Computed values

Within WC, monoclinic ordered PbS0.4Se0.2Te0.4 (C2/m) (remark: doubtful) is found to have an average electron effective mass of 0.13 m_0. monoclinic Sr6Te5Se (C2/m) was studied in PBEsol (remark: doubtful), where its average electron effective mass equals 0.34 m_0. rhombohedral Zn2Pb3S5 (R-3m) was studied in rev-vdW-DF2 (remark: doubtful: the gap is so narrow that the bands may be inverted), where its average electron effective mass equals 0.22 m_0. monoclinic ordered In0.75Ga0.25Se0.75S0.25 (Cm) was studied in r2SCAN+rVV10, where its average electron effective mass equals 0.14 m_0. Within r²SCAN, monoclinic ordered Sc2Se2.5S0.5 (Pm) (remark: doubtful) is found to have an average electron effective mass of 0.86 m_0. tetragonal RbKS (P4_2/mmc) was studied in PBEsol+D3, where its average electron effective mass equals 0.34 m_0. NaCl-type CsF (under biaxial strain of +0.75% in the (001) plane) was studied in r²SCAN, where its average electron effective mass equals 0.42 m_0. trigonal TiZrHfO6 (P3m1) was studied in r2SCAN+D3(BJ) (remark: doubtful), where its average electron effective mass equals 2.77 m_0. Within LDA, CuAgCdSiSe2Te2 (P1) (remark: doubtful: the gap is so narrow that the bands may be inverted) is found to have an average electron effective mass of 0.05 m_0. Within PBEsol, rhombohedral Zn2RbBO3Br2 (R32) is found to have an average electron effective mass of 0.42 m_0. orthorhombic ordered Rb0.75K0.25H (Cmmm) was studied in AM05 (remark: doubtful), where its average electron effective mass equals 0.50 m_0. Within LAK, LiHfPtAl (F-43m) is found to have an average electron effective mass of 1.44 m_0.